Calculations on one impact of a neutral 12 eV He atom on bare Si(100)-p(2×2) surface with asymmetric dimers (incident along the normal, aimed at a point 0.1 Å from the middle of the widest gap between the top atoms, on a line that passes 2.00 Å from Si 1.4 Å below the top and 0.10 Å from Si 2.7 Å below the top, slab at 0 K, depths below the host's highest atom, negative above it) with r2SCAN molecular dynamics (remark: one trajectory, not a mean) yield a change in potential energy ΔU at t = 19.4 fs of 2.95 eV, a change in potential energy ΔU at t = 23 fs of 1.88 eV, a change in potential energy ΔU at t = 26.4 fs of 2.16 eV, a change in potential energy ΔU at t = 29.8 fs of 2.51 eV, a change in potential energy ΔU at t = 33.2 fs of 2.66 eV and a change in potential energy ΔU at t = 36.5 fs of 2.68 eV.
Calculations on the reaction HfCp(NMe2)3 → Hf(C5H5)(NMe2)2* + NMe2* (HfCp(NMe2)3 = (cyclopentadienyl)tris(dimethylamido)hafnium) at a full inhibitor layer of hexanethiol (bound by HexSH → C6H13S* + ½ H2; 6.1 per nm²), less one molecule per cell, on clean (110) surface of tungsten (surface cell area 1.48 nm², p = 10 Pa) with transition-state theory on r2SCAN+rVV10 (remark: not checked against measurements; from a constrained structure, not a true saddle; the final products' energy is unknown; the inhibitors move aside, over an unknown barrier; the reference layer relaxed to a lower form; with estimated vibrations) yield a log10 of the net rate per site in s⁻¹ at 150 °C, for this reaction in the absence of competing ones of -102.5, a log10 of the net rate per site in s⁻¹ at 250 °C, for this reaction in the absence of competing ones of -84.3 and a log10 of the net rate per site in s⁻¹ at 350 °C, for this reaction in the absence of competing ones of -71.9.
With ωB97M-V//ωB97X-D3(BJ), we obtain for the gas-phase dissociation EtCp⁻ → C7H8⁻ (SMILES CCC1=CC=C[C]1) + H (parent molecule: ethylcyclopentadienyl radical) (remark: not checked against measurements) a 0 K dissociation energy of 4.91 eV.
With r2SCAN+rVV10, we obtain for the etch step (*Ge)2(*GeH)Ge(SH) + HF(g) + HF(g) → (*Ge)2(*GeH)GeF + HF(g) + H2S(g) (HF replacing SH, with a second HF as the proton's relay) on Ge(100)-(2×1), with one SH and one H on each dimer, and every SH on the same side of the row (at a site where one Ge atom starts bonded to S at 2.26, Ge at 2.45, Ge at 2.46, Ge at 2.50 Å, 1.28 nm² cell) (remark: this method missed its lab check on barriers) an activation barrier relative to the adsorbed state of 0.79 eV, a saddle-point energy relative to the separated reactants of -0.12 eV, an activation energy of the reverse reaction, measured from the adsorbed products of 0.51 eV and an effective activation energy Ea,eff (largest uphill climb from any state to a later one, desorption included) of 1.03 eV.